Computed values

Formula	Symmetry	Case	Functional	Remark	Volume [Å³/atom]
Mn3PdC	Pm-3m	-	LDA	not the ground state; doubtful	10.3
HgBaKAs	F-43m	-	r²SCAN	-	32.2
Zn₄V₃	P6/mmm	-	GGA-PBEsol	-	13.9
AgNi5	Cmmm	-	r²SCAN	doubtful	11.6
ordered In₀.₅Al₁.₅O₃	R-3	-	PET-MAD-S 1.6 (machine-learned potential)	-	10.0
CdK₂GeS₄	C2	-	PET-OMAD-S+D3(BJ) (machine-learned potential)	-	24.5
NbPt	Pmma	+1.6% uniaxial strain along [001]	SG4	-	16.0
LiK₂Sb	R3m	-	PET-OMat-S (machine-learned potential)	-	35.5
Pt3Au6ZnHg2	Cmm2	-1% biaxial strain in the (100) plane	HSEsol	-	16.5
BiIn₂Pt₄Ti₄Sb	I-4	-	GGA-PBEsol	-	19.8
MgPo	F-43m	-	GGA-PBEsol	-	36.4
Ga₃CdBa	F222	-	r²SCAN	-	23.7